formula	space group	case	theory	remark	result	experimental value
TiPBr	P-6m2	+1.5% biaxial strain in the (0001) plane	vdW-DF2	-	volume 26 Å³ per atom	-
InGaP2	P3m1	-	PBEsol+D3(BJ)	-	calculated smallest direct gap 0.723 eV	Ga0.5In0.5P (alloy, F-43m): band gap 1.9 eV (298 K, direct, disordered, lattice-matched to GaAs, spectroscopic ellipsometry)
Zn$_{2}$PI	P3m1	-	PBEsol	doubtful	static permittivity 11	-
WMo5	P2/m	-	PET-OMAD-S (machine-learned potential)	-	volume 15 Å³ per atom	-
SiSn	R$\bar{3}$m	-	PBEsol	-	density of states within about 0.2 eV of the Fermi level 0.235 states/eV per atom; mean Fermi velocity 4.621 10⁵ m/s	-
GaAlO$_{3}$	Cm	ε$_{biax}$ = -2.4% in the (100) plane, all other strains zero	PBEsol	-	hole mass (harmonic mean over directions) 3.106 m_e; energy relative to the unstrained cell 17.12 meV/atom; mean in-plane stress, positive in tension -11.55 GPa	-
face-centered cubic Pd	-	-	PBEsol	-	density of states within about 0.2 eV of the Fermi level 2.115 states/eV per atom; mean Fermi velocity 2.986 10⁵ m/s	-
InB$_{2}$N$_{3}$	Fmm2	-	LDA	-	volume 12 Å³ per atom	-